Calculated properties

DFT (r2SCAN) gives Li2CuSiP in Imm2 a density of 3.08 g/cm³, an energy above competing phases of 190 meV/atom, a cohesive energy of 3.34 eV/atom and a states at Fermi level of 0.20 per eV per atom.
DFT (r2SCAN) gives Ba4Ti3GeO12 in R3m a density of 6.28 g/cm³, an energy above competing phases of 39 meV/atom and a cohesive energy of 6.15 eV/atom.